DFT results

SevenNet-0 (machine-learned potential) run on tetragonal MgZr4Co5 [P4/mmm] finished: formation energy = -0.21 eV per atom
DFT (PBEsol) run on hexagonal Mn3Al [P63/mmc], keeping the Mn3Ga lattice finished: mean distance to the closest neighbouring atom = 2.441 Å, ⟨d_NN⟩ (Al site, 12-fold coordination) = 2.544 Å